Q: What does r²SCAN+rVV10 give for the band of the Si-O stretch of O bonded to Hf and Si (mixed with the Hf-O stretch of O bonded to Hf and Si; one mode per cell) at the reacting site before the step O-Hf(NEtMe)(OH)2* + H2O → O-Hf(OH)3* + HNEtMe (earlier: Hf(NEtMe)4 binds at O-H and loses NEtMe as HNEtMe, then H2O replaces the grafted group's NEtMe with OH, releasing HNEtMe (twice)) on α-cristobalite SiO2(101) with 4.9 single silanols per nm² (1.6 nm² cell) (remark: such values missed their lab check in r2SCAN+rVV10)?
A: The harmonic wavenumber is 1057 cm-1 and the harmonic wavenumber with D in place of H is 1053 cm-1.